First-principles data

Formula  Symmetry  Functional  Result  observed
monoclinic DyLa₂Cs₃Te₆  C2/m  r2SCAN+rVV10  mean Bader basin volume (Cs) 40.8 Å³; mean Bader basin volume (La) 23.9 Å³; mean Bader basin volume (Dy) 18.4 Å³; mean Bader basin volume (Te) 51.3 Å³  -
tetragonal Al₄Au₃Y₂Ge  P4̄m2  r2SCAN meta-GGA  mean interband ε2 from 800 to 2500 nm 34  -
monoclinic CrCeK₂Se₄  P2/m  r2SCAN+rVV10  calculated band gap 0.0 eV  -
rhombohedral MnHgAg₂Cl₆  R3  HSE06 hybrid DFT  calculated least direct gap 2.54 eV; calculated band gap with spin-orbit coupling 2.46 eV  -
orthorhombic CaAs₂  Cmcm  r2SCAN meta-GGA  states at the Fermi level per eV per atom of its element (Ca 3d) 0.086; states at the Fermi level per eV per atom of its element (As 4s) 0.017; states at the Fermi level per eV per atom of its element (As 4p) 0.21  -
InGaBi  P21/m  r2SCAN+rVV10  field gradient Vzz (In) -5.03 ×10²¹ V/m²; field gradient's asymmetry (In) 0.91; quadrupole coupling size (In) 93.9 MHz; highest NQR line (In) 14.5 MHz; field gradient Vzz (Ga) -4.69 ×10²¹ V/m²; field gradient's asymmetry (Ga) 0.62  -
tetragonal PaGeS₄  I4₁/amd  HSE06 hybrid DFT  calculated band gap 0.0 eV  -
Co3Pt  P4/mmm  r2SCAN + spin-orbit coupling  magnetic anisotropy constant -2.22 MJ/m³; magnetic anisotropy energy -0.22 meV per magnetic atom; spin magnetisation 1.48 T  Co3Pt (phase not stated): magnetic anisotropy constant 2 MJ/m³ (chemically ordered), saturation magnetisation 1.382 T
tetragonal Ir₂La₃B₂N₃  I4/mmm  r2SCAN meta-GGA  mean Bader basin volume (La) 19.5 Å³; mean Bader basin volume (Ir) 17.5 Å³; mean Bader basin volume (B) 4.9 Å³; mean Bader basin volume (N) 15.9 Å³  -
rhombohedral Ti₄MgS₈  R3̄m  r2SCAN meta-GGA  elastic constant (C11) 144 GPa; elastic constant (C12) 22.1 GPa; elastic constant (C13) 22.0 GPa; elastic constant (C33) 71.5 GPa; elastic constant (C44) 24.0 GPa; elastic constant (C14) -4.5 GPa  -
Sc4Rh2PdCu  R-3m  r2SCAN meta-GGA  shear modulus 44.0 GPa; Young's modulus 118 GPa; Poisson ratio 0.35; density 6.79 g/cm³; hydrostatic bulk modulus 128 GPa; universal anisotropy index 0.11  -
monoclinic In₄Ag₂Y₃  C2/m  r2SCAN meta-GGA  electrons per atom (filled shells, Y 4d) 2.1; band centre from the Fermi level (filled shells, Y 4d) -2.09 eV; electrons per atom (filled shells, Ag 4d) 9.7; band centre from the Fermi level (filled shells, Ag 4d) -5.21 eV; electrons per atom (filled shells, In 5s) 1.1; band centre from the Fermi level (filled shells, In 5s) -6.16 eV  -
tetragonal CuMnLaGe₂  I4̄m2  r2SCAN meta-GGA  nearest neighbours (Cu–Ge) 2.51 Å; nearest neighbours (Mn–Ge) 2.51 Å; nearest neighbours (La–Ge) 3.26 Å  -
orthorhombic Ga₁₀NiY₃  Pmmm  r2SCAN meta-GGA  formation energy -0.6 eV per atom  -
orthorhombic In₆ScCa₅  Immm  r2SCAN meta-GGA  unscreened plasma energy of free electrons 4.15 eV; least unscreened plasma energy over polarisations 4.01 eV; lowest plasmon 11.45 eV; plasmonic quality −ε1/ε2 at 633 nm 0.39; sunlight absorbed by an opaque piece 36 %; daylight through a 10 nm film 26 %  -
monoclinic GaMn  C2/m  r2SCAN meta-GGA  largest spin moment within a sphere 3.48 μB  -
rhombohedral Ni₃TiSn₂P₆O₂₄  R3  HSE06 hybrid DFT  sizes of the largest moments within atomic spheres (Ni) 1.73 μB  -
RbLi6SbO6  R-3m  r2SCAN meta-GGA  electron density of states mass 0.51 m_e; effective density of conduction states at 300 K 9e+18 per cm³; distance to the next conduction band 3.33 eV; hole mass 1.8 m_e; hole density of states mass 2.0 m_e; effective density of valence states at 300 K 7e+19 per cm³  -
monoclinic AlIn₂F₆  C2/m  r2SCAN meta-GGA  elastic constant (C44) 27.5 GPa; elastic constant (C55) 52.2 GPa; elastic constant (C66) 11.7 GPa; elastic constant (C15) -23.1 GPa; elastic constant (C25) 28.0 GPa; elastic constant (C35) 21.7 GPa  -
tetragonal Al₂Y₅Sb  I4/mcm  r2SCAN meta-GGA  log moment slope with log volume 2.93; hydrostatic bulk modulus 56.6 GPa  -
orthorhombic Ti₅CN₄  Immm  r2SCAN meta-GGA  absorption of a small sphere in water (400 to 700 nm) 31 μm²/μm³; absorption of a small sphere in water (700 to 1350 nm) 3.9 μm²/μm³  -
trigonal Mn₂MgRb₃F₉  P3̄m1  r2SCAN+U  hole mass (in the ab plane) 20 m_e  -
AgPbH2Cl8  P-1  r2SCAN+rVV10  calculated least direct gap 0.71 eV; calculated band gap with spin-orbit coupling 0.69 eV  -
tetragonal LaBa₄Se₅  I4/mmm  r2SCAN+rVV10  formation energy -2.3 eV per atom  -